Computed values

Calculations on TaNb3S8 (space group Imm2, orthorhombic) (at 1.5 GPa) with rev-vdW-DF2 yield a density of states within about 0.4 eV of the Fermi level of 0.689 states/eV per atom.
Calculations on CaPAsO6 (space group P312) with HSE12 yield a calculated smallest direct gap of 7.319 eV.
With DFT-r2SCAN, we obtain for antiperovskite Ca3SnO (space group Pm-3m) a calculated band gap of 0.15 eV.
With DFT-HSE06, we obtain for Ag3AlGa2S6 (space group P31c) (+1.6% uniaxial strain along [11-20]) a calculated band gap of 2.03 eV.
With HISS, we obtain for CsHTe (space group P21/m, monoclinic) a calculated smallest direct gap of 3.689 eV and a hole mass (harmonic mean over directions) of 0.870 m_e.
With DFT-PBEsol, we obtain for Sr3CuTiO6 (space group C2/c, monoclinic) an energy of formation of -2.62 eV per atom.
Calculations on MnNi6Hg (space group P4/mmm, tetragonal) with vdW-DF yield a density of states within about 0.2 eV of the Fermi level of 1.078 states/eV per atom, a spin polarisation near the Fermi level of -30.72 % and a largest spin moment on one atom of 3.184 μB.
With DFT-HSE06, we obtain for FeCo2Zn (space group Fm-3m) a calculated band gap of 0.00 eV.
With DFT-PBEsol, we obtain for Y4Co2Sn5 (space group C2/m, monoclinic) (+1% biaxial strain in the (010) plane) a density of states within about 0.4 eV of the Fermi level of 0.678 states/eV per atom, an energy relative to the unstrained cell of 2.104 meV/atom and a mean in-plane stress, positive in tension of 1.411 GPa.
Calculations on AuPF6 (space group Fm-3m, cubic) with DFT-r2SCAN yield an energy of formation of -2.12 eV per atom.
Calculations on InAl4As4Sb (space group R3m, rhombohedral) with MACE-MPA-0 (machine-learned potential) yield a bulk modulus of 64 GPa.
Calculations on In2HfBr2I4 (space group C2/m) with DFT-PBEsol yield a calculated band gap of 1.76 eV.
With PET-OMat-S (machine-learned potential), we obtain for ZnHg4S4Se (space group P1, triclinic) a volume of 26.2 Å³ per atom.
With DFT-PBEsol, we obtain for PdNiSn4 (space group P4/mmm) (+1.5% uniaxial strain along [001]) a calculated band gap of 0.00 eV.
Calculations on W2Cu5Pt7Pd2 (space group I-42m, tetragonal) with PET-OMat-S (machine-learned potential) yield an elastic constant C44 of 77.46 GPa, a Poisson's ratio (Hill average) of 0.372, a longitudinal speed of sound in a polycrystal of 4.258 km/s, a transverse speed of sound in a polycrystal of 1.923 km/s and an elastic Debye temperature of 264.7 K.
Calculations on InCu2Sb (space group P21/m) with SG4 yield a density of states within about 0.2 eV of the Fermi level of 0.319 states/eV per atom.
Calculations on NaGaHfTe4 (space group Cm, monoclinic) with SevenNet-0 (machine-learned potential) yield a shear modulus (Hill average) of 6.91 GPa, a Young's modulus (Hill average) of 18.78 GPa, a Poisson's ratio (Hill average) of 0.360, a longitudinal speed of sound in a polycrystal of 2.335 km/s, a transverse speed of sound in a polycrystal of 1.093 km/s and an elastic Debye temperature of 115.3 K.
With DFT-r2SCAN, we obtain for CsMnF6 (space group R-3m, rhombohedral) an energy of formation of -2.51 eV per atom.
With r2SCAN+SOC, we obtain for ZrTi2S (space group Cmcm, orthorhombic) a volume of 16.4 Å³ per atom.
Calculations on Mo2CrN (space group P63/mmc, hexagonal) with r2SCAN+rVV10 yield a volume of 12.7 Å³ per atom.
Calculations on Ba4CaTe5 (space group R-3m) with TM (remark: doubtful: it includes the strain energy of another functional's geometry) yield an energy of formation of -1.82 eV per atom.
With vdW-DF2, we obtain for VSSe (space group Cm) (no spin) (remark: doubtful: it includes the strain energy of another functional's geometry) an energy relative to the ferromagnetic start of 158.6 meV per V atom.
Calculations on PtCu3Al (space group Imm2, orthorhombic) (+1.12% shear strain between [001] and [100]) with DFT-r2SCAN yield a density of states within about 0.2 eV of the Fermi level of 0.296 states/eV per atom, an energy relative to the unstrained cell of 0.262 meV/atom and a shear stress of 0.584 GPa.
Calculations on C34H24Se2 (space group C2/c, monoclinic) with r2SCAN+D4 yield an energy of formation of 0.01 eV per atom.
Calculations on MoH3F3 (space group R3m, rhombohedral) (at 12 GPa) with HSE06+D3 yield a lattice constant a of 6.275 Å, a lattice constant c of 4.618 Å, a density of 4.934 g/cm³, a mean distance to the nearest neighbour of 1.754 Å, a shortest distance from F to its first shell of neighbours of 2.047 Å and a longest distance from F to its first shell of neighbours of 2.104 Å.
Calculations on Ti2Zr2O (space group P4/mmm, tetragonal) (-0.8% biaxial strain in the (110) plane) with DFT-r2SCAN yield a density of states within about 0.2 eV of the Fermi level of 1.022 states/eV per atom, an energy relative to the unstrained cell of 1.893 meV/atom and a mean in-plane stress, positive in tension of -2.066 GPa.
Calculations on BaPdS3 (space group P63/mmc, hexagonal) with DFT-PBEsol (remark: doubtful: the gap is so narrow that the bands may be crossed or inverted) yield a calculated smallest direct gap of 0.365 eV.
Calculations on La2PbZrO6 (space group R3) with DFT-PBEsol yield an energy of formation of -3.01 eV per atom.
Calculations on S (space group P21/c, monoclinic) (-1.2% uniaxial strain along [001]) with HSE06+D3 yield a calculated smallest direct gap of 3.602 eV, an energy relative to the unstrained cell of 0.139 meV/atom and a uniaxial stress, positive in tension of -0.079 GPa.
With v2-sregTM, we obtain for LaMgBi2 (space group I4/mmm, tetragonal) (remark: doubtful) a density of states within about 0.2 eV of the Fermi level of 0.510 states/eV per atom.
Calculations on TaAg5Zn4 (space group P4/mmm, tetragonal) with DFT-PBEsol yield a density of states within about 0.2 eV of the Fermi level of 0.374 states/eV per atom, a shear modulus (Hill average) of 40.95 GPa, a Young's modulus (Hill average) of 110.8 GPa, an elastic constant C11 of 187.7 GPa, an elastic constant C12 of 87.65 GPa and an elastic constant C13 of 111.4 GPa.
With AM05, we obtain for Pb2ZnTe3 (space group Immm, orthorhombic) (remark: doubtful: it includes the strain energy of another functional's geometry) an energy of formation of -0.25 eV per atom.